Simulation summary

Task: estimate the AM05 result for Cs4 K2 Rb2 S3 Se1 (Fmm2) (remark: doubtful: it includes the strain energy of another functional's geometry).
Answer: alloy formation enthalpy from the P-4m2 parent compounds Cs2KRbS2 and Cs2KRbSe2 1.695 meV/atom